{"compound": "W3Mo", "space_group": "Fm-3m", "system": "(111) surface", "method": "r2SCAN", "surface energy σ [J/m^2]": 3.63}
{"compound": "Li2Cu5S5", "space_group": "R-3m", "system": "(0001) surface", "method": "r2SCAN", "surface energy σ [J/m^2]": 0.33}
{"compound": "AgBiO2(102) surface", "space_group": "Aem2", "method": "r2SCAN+rVV10", "remark": "may be polar", "surface energy σ [J/m^2]": 0.90}
{"compound": "ScHf2ZrN4(001) surface", "space_group": "P4/mmm", "method": "r2SCAN", "surface energy σ [J/m^2]": 1.60}
{"compound": "CsGa5Te8", "space_group": "I-4m2", "system": "(321) surface", "method": "r2SCAN+rVV10", "remark": "perhaps lowered by a distortion", "surface energy σ [J/m^2]": 0.45}
{"compound": "Ta4WGa3C(11-22) surface", "space_group": "P6_322", "method": "r2SCAN", "surface energy σ [J/m^2]": 2.46}
{"compound": "PtInGa(111) surface", "space_group": "F-43m", "method": "r2SCAN", "surface energy σ [J/m^2]": 0.87}
{"compound": "Pt5Al2O4(01-12) surface", "space_group": "R-3m", "method": "r2SCAN", "surface energy σ [J/m^2]": 1.67}
{"compound": "MgAl2Te4", "space_group": "I-42m", "system": "(103) surface", "method": "r2SCAN+rVV10", "surface energy σ [J/m^2]": 0.50}
{"compound": "MoAl2(11-20) surface", "space_group": "P6_222", "method": "r2SCAN", "remark": "perhaps lowered by a distortion", "surface energy σ [J/m^2]": 1.74}
{"compound": "La3BiO2Se", "space_group": "R3m", "system": "(01-12) surface", "method": "r2SCAN+rVV10", "surface energy σ [J/m^2]": 0.89}
{"compound": "YCo2Si2", "space_group": "I4/mmm", "system": "(104) surface, no spin", "method": "PBEsol", "surface energy σ [J/m^2]": 2.10}
{"compound": "SrMg2N2(103) surface", "space_group": "Pnma", "method": "r2SCAN", "remark": "may be polar", "surface energy σ [J/m^2]": 1.10}
{"compound": "KBaYWO6(001) surface", "space_group": "P4_2/mmc", "method": "r2SCAN+rVV10", "surface energy σ [J/m^2]": 1.27}
{"compound": "Zr5Ti3Tc(2-1-13) surface", "space_group": "R3", "method": "r2SCAN", "surface energy σ [J/m^2]": 1.79}
{"compound": "YPtSe(001) surface", "space_group": "P4/nmm", "method": "r2SCAN+rVV10", "surface energy σ [J/m^2]": 0.48}
{"compound": "Ba3Bi2O6", "space_group": "I4/mmm", "system": "(110) surface", "method": "r2SCAN", "remark": "perhaps lowered by a distortion", "surface energy σ [J/m^2]": 0.36}
{"compound": "Ni3PdO8", "space_group": "R-3m", "system": "(01-12) surface, no spin", "method": "r2SCAN", "remark": "may be polar", "surface energy σ [J/m^2]": 1.51}
{"compound": "Sc2AsTe(10-17) surface", "space_group": "R-3m", "method": "r2SCAN", "surface energy σ [J/m^2]": 0.83}
{"compound": "Cs4Tl2Ti2O7(001) surface", "space_group": "P2_1/c", "method": "r2SCAN", "surface energy σ [J/m^2]": 0.25}
{"compound": "Ag2NOF7", "space_group": "P1", "system": "(-112) surface", "method": "r2SCAN+rVV10", "surface energy σ [J/m^2]": 0.25}
{"compound": "Y2ZrBeB5(10-12) surface", "space_group": "P-6m2", "method": "r2SCAN", "surface energy σ [J/m^2]": 1.83}
{"compound": "Ta2NbNi2RuB4(121) surface", "space_group": "Pmm2", "system": "non-spin-polarized", "method": "PBEsol", "surface energy σ [J/m^2]": 3.16}
{"compound": "Ba2MgO3(10-1) surface", "space_group": "C2/c", "method": "r2SCAN", "surface energy σ [J/m^2]": 0.70}